Relaxed structures from a DFT study of Rh at the Σ17 (530)[001] symmetric tilt grain boundary in bcc Mo

They can include metastable forms and reference structures, such as a clean host or a free molecule. Learned potentials proposed many of the starting structures, and made any amorphous part.

A slab (144 Mo and 1 Rh atoms), relaxed in r2SCAN with the first 24 atoms held:
145
Lattice="9.4523 0 0 4.7262 9.186 0 0 0 38.2" pbc="T T F"
Mo 6.023 6.921 17.161
Mo 9.173 6.921 17.161
Mo 12.324 6.921 17.161
Mo 4.504 4.785 17.497
Mo 7.655 4.785 17.497
Mo 10.805 4.785 17.497
Mo 2.467 2.535 18.453
Mo 5.617 2.535 18.453
Mo 8.768 2.535 18.453
Mo 0.922 0.34 18.576
Mo 4.073 0.34 18.576
Mo 7.224 0.34 18.576
Mo 3.309 4.919 19.626
Mo 6.46 4.919 19.626
Mo 9.611 4.919 19.626
Mo 4.865 7.111 19.786
Mo 8.016 7.111 19.786
Mo 11.166 7.111 19.786
Mo 2.136 0.156 20.697
Mo 5.287 0.156 20.697
Mo 8.438 0.156 20.697
Mo 3.657 2.296 21.05
Mo 6.808 2.296 21.05
Mo 9.958 2.296 21.05
Mo 4.354 4.057 6.493
Mo 7.505 4.057 6.493
Mo 10.655 4.056 6.493
Mo 2.773 2.1 6.913
Mo 5.924 2.1 6.913
Mo 9.075 2.1 6.913
Mo 5.922 9.107 7.472
Mo 9.073 9.107 7.472
Mo 12.224 9.107 7.472
Mo 4.345 6.978 7.935
Mo 7.496 6.978 7.935
Mo 10.647 6.978 7.935
Mo 2.772 4.777 8.416
Mo 5.923 4.777 8.416
Mo 9.074 4.777 8.416
Mo 4.348 2.585 9.037
Mo 7.499 2.585 9.037
Mo 10.65 2.585 9.037
Mo 2.77 0.432 9.54
Mo 5.921 0.432 9.54
Mo 9.071 0.432 9.54
Mo 5.922 7.447 10.056
Mo 9.073 7.447 10.056
Mo 12.224 7.447 10.056
Mo 4.35 5.301 10.603
Mo 7.501 5.301 10.603
Mo 10.652 5.301 10.603
Mo 2.771 3.143 11.171
Mo 5.921 3.143 11.171
Mo 9.072 3.143 11.171
Mo 1.195 0.974 11.715
Mo 4.346 0.974 11.715
Mo 7.496 0.974 11.715
Mo 4.346 8.009 12.23
Mo 7.497 8.009 12.23
Mo 10.647 8.009 12.23
Mo 5.926 5.856 12.777
Mo 9.076 5.856 12.777
Mo 12.227 5.856 12.777
Mo 4.348 3.685 13.319
Mo 7.499 3.684 13.319
Mo 10.65 3.685 13.319
Mo 2.765 1.529 13.872
Mo 5.916 1.529 13.872
Mo 9.067 1.529 13.872
Mo 5.919 8.548 14.403
Mo 9.069 8.548 14.403
Mo 12.22 8.548 14.403
Mo 4.372 6.406 14.928
Mo 7.523 6.406 14.928
Mo 10.674 6.406 14.928
Mo 2.802 4.208 15.452
Mo 5.952 4.208 15.453
Mo 9.103 4.208 15.453
Mo 1.131 2.083 16.062
Mo 4.282 2.083 16.062
Mo 7.432 2.083 16.062
Mo 7.426 9.075 16.515
Mo 10.576 9.074 16.516
Mo 13.727 9.074 16.516
Mo 5.074 4.441 21.681
Mo 8.224 4.442 21.682
Mo 11.375 4.442 21.682
Mo 3.503 6.641 22.146
Mo 6.654 6.64 22.146
Mo 9.805 6.639 22.146
Mo 5.165 8.766 22.748
Mo 8.316 8.764 22.744
Mo 11.466 8.764 22.744
Mo 2.01 1.773 23.276
Mo 5.162 1.774 23.28
Mo 8.314 1.774 23.277
Mo 3.561 3.919 23.798
Mo 6.713 3.919 23.799
Mo 9.863 3.917 23.799
Mo 5.135 6.082 24.331
Mo 8.285 6.083 24.332
Mo 11.435 6.083 24.332
Mo 6.716 8.24 24.886
Mo 9.867 8.236 24.883
Mo 13.018 8.241 24.886
Mo 3.567 1.223 25.419
Mo 6.718 1.22 25.419
Mo 9.869 1.228 25.432
Mo 1.988 3.377 25.97
Mo 5.139 3.381 25.977
Mo 8.291 3.378 25.97
Mo 3.562 5.535 26.492
Mo 6.713 5.536 26.493
Mo 9.864 5.525 26.493
Mo 5.138 7.696 27.029
Mo 8.288 7.697 27.035
Mo 11.441 7.697 27.034
Mo 1.995 0.675 27.605
Mo 5.143 0.665 27.585
Mo 8.29 0.676 27.605
Mo 3.571 2.821 28.126
Mo 6.708 2.821 28.128
Mo 9.865 2.827 28.172
Mo 5.136 4.998 28.669
Mo 8.286 4.98 28.668
Mo 11.44 4.979 28.668
Mo 9.868 7.125 29.161
Mo 6.717 7.155 29.181
Mo 13.018 7.155 29.18
Mo 0.414 0.132 29.741
Mo 3.569 0.147 29.781
Mo 6.712 0.145 29.78
Mo 5.139 2.345 30.243
Mo 2.053 2.355 30.315
Mo 8.223 2.357 30.318
Mo 3.567 4.459 30.727
Mo 6.715 4.462 30.726
Mo 9.865 4.467 30.789
Mo 8.31 6.637 31.294
Mo 11.429 6.636 31.293
Mo 5.146 6.714 31.318
Mo 9.871 8.579 31.721
Mo 6.73 8.64 31.755
Mo 13.013 8.636 31.752
Rh 9.871 1.609 32.077

A slab (143 Mo and 1 Rh atoms), relaxed in r2SCAN with the first 24 atoms held:
144
Lattice="9.4523 0 0 4.7262 9.186 0 0 0 38.2" pbc="T T F"
Mo 6.023 6.921 17.161
Mo 9.173 6.921 17.161
Mo 12.324 6.921 17.161
Mo 4.504 4.785 17.497
Mo 7.655 4.785 17.497
Mo 10.805 4.785 17.497
Mo 2.467 2.535 18.453
Mo 5.617 2.535 18.453
Mo 8.768 2.535 18.453
Mo 0.922 0.34 18.576
Mo 4.073 0.34 18.576
Mo 7.224 0.34 18.576
Mo 3.309 4.919 19.626
Mo 6.46 4.919 19.626
Mo 9.611 4.919 19.626
Mo 4.865 7.111 19.786
Mo 8.016 7.111 19.786
Mo 11.166 7.111 19.786
Mo 2.136 0.156 20.697
Mo 5.287 0.156 20.697
Mo 8.438 0.156 20.697
Mo 3.657 2.296 21.05
Mo 6.808 2.296 21.05
Mo 9.958 2.296 21.05
Mo 4.355 4.061 6.493
Mo 7.505 4.061 6.493
Mo 10.656 4.06 6.492
Mo 2.774 2.103 6.912
Mo 5.925 2.103 6.913
Mo 9.076 2.103 6.912
Mo 5.923 9.11 7.471
Mo 9.074 9.11 7.471
Mo 12.225 9.11 7.471
Mo 4.346 6.981 7.934
Mo 7.497 6.981 7.934
Mo 10.647 6.981 7.934
Mo 2.773 4.78 8.416
Mo 5.924 4.78 8.416
Mo 9.075 4.78 8.416
Mo 4.349 2.588 9.036
Mo 7.5 2.588 9.036
Mo 10.651 2.588 9.036
Mo 2.771 0.435 9.54
Mo 5.921 0.435 9.54
Mo 9.072 0.435 9.54
Mo 5.923 7.449 10.055
Mo 9.074 7.449 10.055
Mo 12.224 7.449 10.055
Mo 4.351 5.303 10.603
Mo 7.502 5.303 10.603
Mo 10.653 5.303 10.603
Mo 2.771 3.146 11.171
Mo 5.922 3.146 11.171
Mo 9.073 3.146 11.171
Mo 1.196 0.976 11.714
Mo 4.346 0.976 11.714
Mo 7.497 0.976 11.714
Mo 4.346 8.011 12.229
Mo 7.497 8.011 12.229
Mo 10.648 8.011 12.229
Mo 5.926 5.858 12.777
Mo 9.077 5.858 12.777
Mo 12.228 5.858 12.777
Mo 4.349 3.686 13.319
Mo 7.5 3.686 13.319
Mo 10.65 3.686 13.319
Mo 2.766 1.53 13.872
Mo 5.917 1.53 13.871
Mo 9.068 1.53 13.872
Mo 5.919 8.549 14.402
Mo 9.07 8.549 14.402
Mo 12.221 8.549 14.402
Mo 4.373 6.406 14.927
Mo 7.524 6.407 14.927
Mo 10.675 6.407 14.927
Mo 2.802 4.209 15.453
Mo 5.952 4.209 15.452
Mo 9.103 4.209 15.453
Mo 1.131 2.083 16.062
Mo 4.282 2.083 16.062
Mo 7.433 2.083 16.062
Mo 7.426 9.075 16.515
Mo 10.577 9.075 16.515
Mo 13.728 9.075 16.515
Mo 5.074 4.443 21.679
Mo 8.225 4.443 21.681
Mo 11.375 4.443 21.681
Mo 3.503 6.64 22.149
Mo 6.655 6.64 22.15
Mo 9.806 6.641 22.146
Mo 5.165 8.765 22.745
Mo 8.316 8.767 22.747
Mo 11.467 8.769 22.747
Mo 2.011 1.775 23.275
Mo 5.163 1.775 23.275
Mo 8.316 1.775 23.276
Mo 3.561 3.917 23.8
Mo 6.713 3.917 23.8
Mo 9.863 3.924 23.801
Mo 5.133 6.084 24.329
Mo 8.286 6.085 24.331
Mo 11.435 6.087 24.332
Mo 6.717 8.241 24.885
Mo 9.867 8.24 24.884
Mo 13.018 8.241 24.884
Mo 3.57 1.224 25.43
Mo 6.718 1.225 25.429
Mo 9.871 1.227 25.422
Mo 1.989 3.382 25.966
Mo 5.139 3.383 25.97
Mo 8.291 3.382 25.969
Mo 3.565 5.53 26.487
Mo 6.714 5.53 26.486
Mo 9.865 5.538 26.506
Mo 5.138 7.7 27.034
Mo 8.295 7.7 27.041
Mo 11.436 7.702 27.044
Mo 1.986 0.675 27.59
Mo 5.144 0.674 27.597
Mo 8.3 0.672 27.589
Mo 3.567 2.823 28.147
Mo 6.712 2.821 28.146
Mo 9.866 2.82 28.142
Mo 5.138 4.98 28.665
Mo 8.293 4.993 28.662
Mo 11.436 4.991 28.659
Mo 6.716 7.136 29.176
Mo 13.018 7.137 29.177
Mo 9.867 7.175 29.219
Mo 0.415 0.135 29.81
Mo 3.526 0.185 29.753
Mo 6.757 0.188 29.76
Mo 5.135 2.288 30.276
Mo 1.985 2.364 30.259
Mo 8.301 2.357 30.256
Mo 6.703 4.476 30.746
Mo 9.865 4.481 30.743
Mo 3.579 4.472 30.75
Mo 11.492 6.589 31.247
Mo 8.249 6.593 31.254
Mo 5.146 6.657 31.281
Rh 9.87 8.644 31.649
Mo 6.766 8.634 31.699
Mo 12.976 8.643 31.697

A slab (143 Mo and 1 Rh atoms), relaxed in r2SCAN with the first 24 atoms held:
144
Lattice="9.4523 0 0 4.7262 9.186 0 0 0 38.2" pbc="T T F"
Mo 6.023 6.921 17.161
Mo 9.173 6.921 17.161
Mo 12.324 6.921 17.161
Mo 4.504 4.785 17.497
Mo 7.655 4.785 17.497
Mo 10.805 4.785 17.497
Mo 2.467 2.535 18.453
Mo 5.617 2.535 18.453
Mo 8.768 2.535 18.453
Mo 0.922 0.34 18.576
Mo 4.073 0.34 18.576
Mo 7.224 0.34 18.576
Mo 3.309 4.919 19.626
Mo 6.46 4.919 19.626
Mo 9.611 4.919 19.626
Mo 4.865 7.111 19.786
Mo 8.016 7.111 19.786
Mo 11.166 7.111 19.786
Mo 2.136 0.156 20.697
Mo 5.287 0.156 20.697
Mo 8.438 0.156 20.697
Mo 3.657 2.296 21.05
Mo 6.808 2.296 21.05
Mo 9.958 2.296 21.05
Mo 4.354 4.057 6.492
Mo 7.505 4.056 6.492
Mo 10.656 4.057 6.492
Mo 2.774 2.1 6.912
Mo 5.925 2.1 6.912
Mo 9.075 2.1 6.912
Mo 5.923 9.106 7.471
Mo 9.073 9.106 7.471
Mo 12.224 9.106 7.471
Mo 4.345 6.978 7.934
Mo 7.496 6.978 7.934
Mo 10.647 6.978 7.934
Mo 2.773 4.777 8.415
Mo 5.923 4.777 8.415
Mo 9.074 4.777 8.415
Mo 4.349 2.585 9.036
Mo 7.499 2.585 9.036
Mo 10.65 2.585 9.036
Mo 2.77 0.432 9.539
Mo 5.921 0.432 9.539
Mo 9.072 0.432 9.539
Mo 5.922 7.447 10.055
Mo 9.073 7.447 10.055
Mo 12.224 7.447 10.055
Mo 4.351 5.301 10.603
Mo 7.501 5.301 10.603
Mo 10.652 5.301 10.603
Mo 2.771 3.143 11.17
Mo 5.922 3.143 11.17
Mo 9.073 3.143 11.171
Mo 1.195 0.974 11.714
Mo 4.346 0.974 11.714
Mo 7.497 0.974 11.714
Mo 4.346 8.009 12.229
Mo 7.497 8.009 12.229
Mo 10.648 8.009 12.229
Mo 5.926 5.856 12.776
Mo 9.077 5.856 12.776
Mo 12.227 5.856 12.777
Mo 4.348 3.684 13.319
Mo 7.499 3.684 13.319
Mo 10.65 3.685 13.319
Mo 2.766 1.529 13.871
Mo 5.916 1.529 13.871
Mo 9.067 1.529 13.871
Mo 5.919 8.548 14.403
Mo 9.07 8.548 14.402
Mo 12.22 8.548 14.402
Mo 4.373 6.406 14.927
Mo 7.524 6.406 14.928
Mo 10.674 6.406 14.927
Mo 2.802 4.208 15.452
Mo 5.953 4.208 15.452
Mo 9.104 4.208 15.452
Mo 1.131 2.083 16.062
Mo 4.282 2.083 16.062
Mo 7.432 2.083 16.062
Mo 7.426 9.075 16.515
Mo 10.577 9.074 16.515
Mo 13.727 9.074 16.515
Mo 5.073 4.442 21.68
Mo 8.224 4.445 21.683
Mo 11.375 4.444 21.683
Mo 3.504 6.642 22.147
Mo 6.651 6.642 22.145
Mo 9.803 6.641 22.145
Mo 8.313 8.766 22.748
Mo 11.465 8.767 22.748
Mo 5.163 8.772 22.751
Mo 2.009 1.776 23.277
Mo 5.161 1.775 23.276
Mo 8.312 1.776 23.277
Mo 3.559 3.921 23.799
Mo 6.708 3.92 23.798
Mo 9.86 3.92 23.799
Mo 5.131 6.088 24.329
Mo 8.283 6.086 24.335
Mo 11.43 6.085 24.334
Mo 6.715 8.242 24.882
Mo 9.865 8.243 24.885
Mo 13.015 8.244 24.884
Mo 3.566 1.229 25.425
Mo 6.716 1.229 25.426
Mo 9.866 1.232 25.439
Mo 1.982 3.382 25.976
Mo 5.136 3.38 25.971
Mo 8.289 3.382 25.974
Mo 3.566 5.535 26.481
Mo 6.703 5.534 26.48
Mo 9.862 5.529 26.497
Mo 5.135 7.7 27.034
Mo 8.287 7.705 27.035
Mo 11.435 7.704 27.033
Mo 1.986 0.675 27.593
Mo 5.139 0.67 27.602
Mo 8.291 0.677 27.597
Mo 3.556 2.815 28.149
Mo 6.716 2.816 28.148
Mo 9.862 2.839 28.169
Mo 8.255 5 28.64
Mo 11.467 5.001 28.643
Mo 5.135 4.988 28.679
Mo 6.715 7.15 29.168
Mo 9.863 7.128 29.176
Mo 13.01 7.15 29.17
Mo 3.56 0.148 29.779
Mo 6.71 0.149 29.776
Mo 0.411 0.156 29.785
Mo 2.005 2.309 30.25
Mo 8.261 2.305 30.254
Mo 5.131 2.367 30.26
Mo 3.531 4.479 30.707
Mo 6.738 4.476 30.706
Rh 9.863 4.518 30.671
Mo 5.137 6.66 31.293
Mo 8.287 6.71 31.332
Mo 11.441 6.714 31.334
Mo 6.716 8.588 31.741
Mo 9.864 8.608 31.729
Mo 13.018 8.589 31.74
